1. TaC in R3m: DFT-PBE density of states within about 0.2 eV of the Fermi level 0.434 states/eV per atom
2. Ti4CoAlN2 in P-6m2, uniaxially strained by -1.5% along [0001]: DFT-PBEsol density of states within about 0.2 eV of the Fermi level 0.704 states/eV per atom, energy relative to the unstrained cell 2.536 meV/atom, uniaxial stress, positive in tension -4.330 GPa
3. ordered MgS0.5Se0.5 in R3m: PET-OMAD-S (machine-learned potential) volume 24.3 Å³ per atom
4. ordered Cd0.5Zn0.5S in P-4m2: DFT-r2SCAN mean electron effective mass 0.17 electron masses